DFT results

| Compound | Space group | System | Functional | Remark | Result |
|---|---|---|---|---|---|
| TaNb2B4 | Immm | - | DFT (LDA) | - | mean density of states in a window of roughly ±0.4 eV centred on EF 0.298 states/eV per atom |
| SrIr2O6 | P-31m | - | DFT (LDA) | - | mean density of states in a window of roughly ±0.4 eV centred on EF 0.752 states/eV per atom; spin polarization P close to the Fermi level 4.66 %; largest local spin magnetic moment μ_spin 0.377 μ_B |
| Y2PdGa7 | P-4m2 | neutral gallium vacancy (site 5 of 5), supercell of 30 atoms | HSEsol | - | mean density of states in a window of roughly ±0.4 eV centred on EF 0.272 states/eV per atom |
| NiCu3O6 | Cmmm | nitrogen-for-oxygen substitution (4-fold site), 1/18 substitution | r²SCAN+rVV10 | doubtful: the cell's symmetry or starting geometry may have kept it from a lower structure | mean density of states in a window of roughly ±0.4 eV centred on EF 0.325 states/eV per atom; spin polarization P close to the Fermi level -30.77 %; total spin magnetic moment of the cell 5.921 μ_B; largest local spin magnetic moment μ_spin 0.853 μ_B |
| Ti8In2C3N3 | P-3m1 | aluminum-for-indium substitution, 25% Al doping | v2-sregTM | - | mean density of states in a window of roughly ±0.4 eV centred on EF 0.339 states/eV per atom |
| In3Te4 | P-43m | cadmium-for-indium substitution, 1/12 substitution | hybrid DFT (HSE06) | - | mean density of states in a window of roughly ±0.4 eV centred on EF 0.375 states/eV per atom |
| rhombohedral La2CoMnO6 | - | aluminum-for-manganese substitution, 1/4 substitution | DFT (r2SCAN) | - | mean density of states in a window of roughly ±0.4 eV centred on EF 0.214 states/eV per atom; spin polarization P close to the Fermi level -85.53 %; total spin magnetic moment of the cell 22 μ_B; largest local spin magnetic moment μ_spin 2.783 μ_B |
| TaTi2Cr3P3 | Amm2 | - | DFT (r2SCAN) | - | mean density of states in a window of roughly ±0.4 eV centred on EF 0.347 states/eV per atom; G_Hill 145.5 GPa; VRH-averaged elastic modulus E 361.0 GPa; energy relative to the composition-weighted average of TaCrP and TiCrP in their P-62m forms -31.30 meV atom⁻¹; ν (Hill average) 0.241; speed of sound (longitudinal, polycrystalline) 7.495 km s⁻¹ |
| TaRhCu4 | F-43m | - | optB86b-vdW | - | mean density of states in a window of roughly ±0.4 eV centred on EF 0.412 states/eV per atom |
| MAX-phase Zr2InN | - | arsenic-for-nitrogen substitution, 1/8 substitution | DFT-PBEsol | - | mean density of states in a window of roughly ±0.4 eV centred on EF 0.415 states/eV per atom |
| HfSTe | P-3m1 | bismuth-for-tellurium substitution, 1/8 substitution | r²SCAN+D3(BJ) | - | mean density of states in a window of roughly ±0.4 eV centred on EF 0.287 states/eV per atom |
| Hf2ZrC2N | P3m1 | Nb substituting for Hf (next to 3 C and 3 N), 1 in 8 | BEEF-vdW | - | mean density of states in a window of roughly ±0.4 eV centred on EF 0.215 states/eV per atom |
| Mg3Ga | Pmmn | tin-for-gallium substitution, 1/8 substitution | hybrid DFT (HSE06) | - | mean density of states in a window of roughly ±0.4 eV centred on EF 0.362 states/eV per atom |
| Nb6C5N | P-31m | neutral carbon interstitial, supercell of 36 atoms | DFT (r2SCAN) | - | mean density of states in a window of roughly ±0.4 eV centred on EF 0.375 states/eV per atom |
| K2TiNbO6 | P4mm | manganese-for-titanium substitution, 1/4 substitution | DFT (r2SCAN) | doubtful | mean density of states in a window of roughly ±0.4 eV centred on EF 0.163 states/eV per atom; spin polarization P close to the Fermi level -27.32 %; total spin magnetic moment of the cell 2.398 μ_B; largest local spin magnetic moment μ_spin 0.736 μ_B |
| ZnVAlO4 | Imma | neutral vanadium antisite on the aluminum site, supercell of 28 atoms | DFT-PBEsol | - | mean density of states in a window of roughly ±0.4 eV centred on EF 0.351 states/eV per atom; spin polarization P close to the Fermi level 92.27 %; total spin magnetic moment of the cell 10 μ_B; largest local spin magnetic moment μ_spin 1.568 μ_B |